Simulation summary

DFT (r2SCAN) predicts that Sr8Mg (I4/mmm) has a Drude plasma frequency of 2.01 eV, a r.m.s. Fermi speed of 3.32 ×10⁵ m/s, a resistivity–mean free path product (ρλ) of 43.8 ×10⁻¹⁶ Ω m², a lowest Drude plasma frequency of 1.92 eV, a maximum plasma frequency of 2.18 eV and a best-axis ρλ of 41.5 ×10⁻¹⁶ Ω m².
DFT (r2SCAN) gives Ca2Ir12P7 (P-3) a Drude plasma frequency of 2.31 eV, a r.m.s. Fermi speed of 2.41 ×10⁵ m/s, a resistivity–mean free path product (ρλ) of 24.2 ×10⁻¹⁶ Ω m², a lowest Drude plasma frequency of 2.12 eV, a maximum plasma frequency of 2.65 eV and a best-axis ρλ of 17.9 ×10⁻¹⁶ Ω m².
DFT (r2SCAN) gives BaCu4Sb2 (R-3m) a Drude plasma frequency of 3.43 eV, a r.m.s. Fermi speed of 5.05 ×10⁵ m/s, a resistivity–mean free path product (ρλ) of 23.4 ×10⁻¹⁶ Ω m², a lowest Drude plasma frequency of 2.94 eV, a maximum plasma frequency of 3.65 eV and a best-axis ρλ of 20.5 ×10⁻¹⁶ Ω m².
DFT (r2SCAN) gives CaScZn2 (P4/mmm) a Drude plasma frequency of 4.35 eV, a r.m.s. Fermi speed of 5.45 ×10⁵ m/s, a resistivity–mean free path product (ρλ) of 15.1 ×10⁻¹⁶ Ω m², a lowest Drude plasma frequency of 3.68 eV, a maximum plasma frequency of 5.46 eV and a best-axis ρλ of 10.3 ×10⁻¹⁶ Ω m².